PdAg2 (Pnma) was studied in GAM, where its calculated E_gap equals 0.00 eV.
Within HSEsol, the (110) surface plane of Hf4RuZn3 (P4/mmm) (11.5 Å film) (remark: doubtful: it includes the strain energy of another functional's geometry) is found to have a surface energy γ of 2.12 J/m^2.
Within CAM-B3LYP, a Bi atom occupying a Te lattice site (BiTe) (site 2 of 3) in Cd4HgSe2Te3 (Cm) (1 in 9) (remark: doubtful) is found to have a calculated E_gap (HOMO-LUMO) of 0.000 eV, a total spin moment ms of the cell of 0.000 μ_B and a maximum local spin moment of 0.000 μ_B.
Within DFT-r2SCAN, the (10-10) surface of TiPdAl (P63/mmc) (15.4 Å film) is found to have a calculated E_gap of 0.00 eV.
A neutral He interstitial in Cr2Ru (Fd-3m) (24-atom cell, Ru-rich) was studied in PET-OMAD-S (machine-learned potential), where its defect formation enthalpy ΔHf equals 5.01 eV.
Within DFT-HSE06, the (110) surface plane of Fr4HfTe4 (I-42m) (5.5 Å film) is found to have an ionisation energy of 4.08 eV.
The (110) surface plane of Hf2CN (P4/nmm) (9.1 Å film) was studied in mBEEF (remark: doubtful), where its electron work function equals 2.85 eV.
Within DFT-HSE06, the (110) surface plane of Sr2Mn2SnO8 (C2/m) (5.2 Å film) is found to have an ionisation energy of 5.80 eV.
A Si atom occupying an Al lattice site (SiAl) (site 6 of 6) in CoCu3Al6 (P3m1) (1 in 18) was studied in DFT-HSE06 (remark: doubtful: it includes the strain energy of another functional's geometry), where its energy of substitution equals 1.01 eV.
The (110) surface of BaSrAgBi (F-43m) (8.6 Å film) was studied in DFT (LDA) (remark: doubtful: it includes the strain energy of another functional's geometry), where its surface energy γ equals 0.68 J/m^2.
The (101) surface plane of Y2Au2Sn (P42/mnm) (10.7 Å film) was studied in DFT-PBEsol, where its electron work function equals 3.49 eV.
A neutral vacant Sc site (VSc) (8-fold site) in Sc4PdAg3 (P4/mmm) (32-atom cell) was studied in DFT-r2SCAN, where its near-Fermi-level density of states (DOS, window half-width ≈ 0.4 eV) equals 0.803 states/eV per atom.
Within DFT-r2SCAN, a Fe atom occupying a vanadium lattice site (Fe_V) in TiVO4 (Pmc21) (1 in 4) is found to have a total spin moment ms of the cell of 6.976 μ_B and a maximum local spin moment of 3.872 μ_B.
A Fe atom occupying a Co lattice site (FeCo) in HfIrCoIn (F-43m) (1 in 8) was studied in DFT-HSE06, where its near-Fermi-level density of states (DOS, window half-width ≈ 0.4 eV) equals 0.251 states/eV per atom, its spin polarisation near the Fermi level equals 78.77 %, its total spin moment ms of the cell equals 13 μ_B and its maximum local spin moment equals 3.494 μ_B.
A Ta atom occupying an Y lattice site (TaY) in Y2PTe (P63/mmc) (1 in 16) was studied in DFT-PBEsol, where its unit-cell edge length a equals 4.023 Å, its cell parameter along the c axis equals 13.94 Å, its mean distance between the dopant and its 6 nearest neighbours equals 2.802 Å and its change in average atomic volume equals -2.087 %.
Within r2SCAN+rVV10, a Sn atom occupying a Ru lattice site (SnRu) in Ba2LaRuO6 (R-3) (1 in 4) (remark: not the ground state) is found to have a total spin moment ms of the cell of 8 μ_B and a maximum local spin moment of 1.615 μ_B.